Eu3B8O16 in P-1 | r2SCAN | formation energy per atom -2.88 eV atom⁻¹